Calculated properties

O on As's site with added H near the interface of Al2O3 on As-terminated In0.5Ga0.5As(001), 4.4 Å into the In0.5Ga0.5As from its upper (001) interface with Al2O3, arsenic-terminated (interface 1) by TASK (remark: one site in one model; shallow levels aren't counted; its depth differs with its charge) -> charge state with minimum formation energy at the In0.5Ga0.5As VBM 2 e, equilibrium charge state with EF at the conduction band edge of In0.5Ga0.5As 0.00 e